{"compound": "bare Ru(0001)", "system": "band of the antisymmetric C-H stretch of CH3 bonded to C (4 modes per cell) at the reacting site after the step ZnEt* → Zn* + Et* (earlier: ZnEt2 dissociates at its bond to Et), 1.0 nm² cell", "method": "r²SCAN+rVV10", "remark": "not checked against measurements; the product may have lower forms", "surface-normal component of the infrared intensity per cell [km/mol]": 8.3}